Crystal	System	Theory	Remark	O K-edge XAS onset shift vs. the same atom in the defect-free structure [eV]	O K-edge NEXAFS centroid shift referenced to the same atom without the defect [eV]
amorphous GaZnO_x (Ga/Zn = 5/1)	O atom (neighbours Ga at 1.87 Å (which has 4 O), Ga at 1.88 Å (4 O), Zn at 1.93 Å (4 O); 2.53 Å from the defect) at an O vacancy (charge 0; the missing O was bonded to 2 Ga and 1 Zn; nearest metals Ga at 1.6 Å, Ga at 1.6 Å, Zn at 2.3 Å, Ga at 2.9 Å and Ga at 3.2 Å)	r2SCAN with a full core hole	such values missed their lab check; a learned potential made the glass	0.13	-0.09